{"compound": "amorphous In-Ga-Zn oxide (In:Ga:Zn = 2:3:1)", "system": "O atom (bonded to 2 In and 1 Ga; 3.76 Å from the defect) at an O vacancy (charge +2; the missing O was bonded to 1 In and 2 Ga; nearest metals Ga at 2.2 Å, In at 2.2 Å, Ga at 2.8 Å, Zn at 3.0 Å and In at 3.1 Å)", "method": "r²SCAN", "remark": "such values missed their lab check; a learned potential made the glass", "quadrupole coupling C_Q of ¹⁷O [MHz]": 5.03, "field-gradient asymmetry η": 0.41}